DFT results

Calculations on Al incorporated on the Ni sublattice in perovskite KNiF₃ (space group Pm-3m, #221) (1/6 substitution) with DFT (PBEsol) yield a substitutional energy of -5.33 eV.

With optB88-vdW, we obtain for Pt incorporated on the Mo sublattice in MoAl₅ (space group R-3c, #167) (1/8 substitution) (remark: doubtful: it includes the strain energy of another functional's geometry) a substitutional energy of 0.31 eV.

With r²SCAN+rVV10, we obtain for Sn incorporated on the In sublattice (site 2 of 3) in BiIn₃Se₆ (space group P2₁/m, #11) (1/12 substitution) (remark: doubtful: it includes the strain energy of another functional's geometry) a substitutional energy of 0.97 eV.

With PET-OMat-S (machine-learned potential), we obtain for Pb incorporated on the Pt sublattice in NbPt₂ (space group Immm, #71) (1/18 substitution) a substitutional energy of 2.21 eV.

Calculations on Rh incorporated on the Co sublattice (11-fold site) in CaCo₆As₄ (space group P-6m2, #187) (1/18 substitution) with PET-OMat-S (machine-learned potential) yield a substitutional energy of -0.40 eV.

With DFT (r2SCAN), we obtain for Rb incorporated on the K sublattice (site 2 of 2) in K₂LaYO₄ (space group P2/m, #10) (1/8 substitution) a substitutional energy of 0.29 eV.

With r²SCAN+D3(BJ)-ATM, we obtain for Ga incorporated on the Te sublattice in SnTeS₄ (space group Pmn2₁, #31) (1/4 substitution) a substitutional energy of -1.48 eV.

Calculations on Ga incorporated on the Sn sublattice (next to 3 S and 3 Te) in Pb₄Sn₂S₃Te₃ (space group P3m1, #156) (1/6 substitution) with hybrid DFT (HSE06) (remark: doubtful: it includes the strain energy of another functional's geometry) yield a substitutional energy of 0.51 eV.

With BEEF-vdW, we obtain for In substituting for Sn in SnHg3Se4 (space group I-42m) (1 in 4) a substitutional energy of -0.45 eV.

Calculations on P incorporated on the Sb sublattice (3-fold site) in Sb₂AsSe₂ (space group C2/m, #12) (1/12 substitution) with HSE06+D3(BJ) (remark: doubtful: it includes the strain energy of another functional's geometry) yield a substitutional energy of 0.54 eV.

With SevenNet-l3i5 (machine-learned potential), we obtain for N incorporated on the Ge sublattice in GeSi₇ (space group R-3m, #166) (biaxial ε∥ = +0.8% in (0001) ({111} in cubic indices), 1/4 substitution) a substitutional energy of 0.44 eV.

Calculations on Al incorporated on the Ga sublattice in Hf₄FeGa (space group P4/mcc, #124) (1/4 substitution) with DFT (r2SCAN) yield a substitutional energy of 0.43 eV.

Calculations on Ga incorporated on the Zn sublattice in Mg₃Pt₃Zn₂ (space group P6₃/mcm, #193) (1/8 substitution) with DFT (PBEsol) (remark: doubtful) yield a substitutional energy of -0.19 eV.

With hybrid DFT (HSE06), we obtain for W incorporated on the Ta sublattice in MAX-phase Ta₂GaC (1/16 substitution) a substitutional energy of 1.40 eV.

Calculations on Li incorporated on the Ta sublattice in Ta₂AlC MAX phase (1/16 substitution) with optB86b-vdW (remark: doubtful: it includes the strain energy of another functional's geometry) yield a substitutional energy of 1.52 eV.

Calculations on In incorporated on the Nb sublattice in a sheet of NbTe₂ (1/12 substitution) with MACE-MPA-0 (machine-learned potential) yield a substitutional energy of 2.16 eV.

With DFT (LDA), we obtain for C substituting for N (site 1 of 3) in InGa5N3As3 (space group P3m1) (1 in 12) (remark: doubtful: it includes the strain energy of another functional's geometry) a substitutional energy of 2.01 eV.

Calculations on Ge substituting for Si (6-fold site) in BaSi4O9 (space group P-6c2) (1 in 8) with DFT (PBEsol) yield a substitutional energy of 3.16 eV.

With PET-OMat-S (machine-learned potential), we obtain for P incorporated on the N sublattice in baddeleyite-type TaNO (1/16 substitution) a substitutional energy of 4.45 eV.

With DFT (r2SCAN), we obtain for Ga incorporated on the Zn sublattice (site 2 of 4) in HgZn₂SSe₂ (space group Pm, #6) (1/8 substitution) a substitutional energy of 1.23 eV.

Calculations on Lu incorporated on the Sc sublattice in Heusler ScCu₂Ga (space group Fm-3m, #225) (1/8 substitution) with hybrid DFT (HSE06) yield a substitutional energy of 0.26 eV.

Calculations on Zr incorporated on the Nb sublattice in Hf₂NbSb (space group P4/mmm, #123) (1/8 substitution) with BLYP (remark: doubtful: it includes the strain energy of another functional's geometry) yield a substitutional energy of -0.07 eV.

Calculations on V substituting for Ti in SrTiIr (space group P4/nmm) (1 in 8) with DFT (LDA) (remark: doubtful: it includes the strain energy of another functional's geometry) yield a substitutional energy of 0.81 eV.

With DFT (PBEsol), we obtain for Sb incorporated on the Si sublattice in Zr₃Pd₄Ge₂Si₂ (space group C2/m, #12) (1/6 substitution) a substitutional energy of 1.28 eV.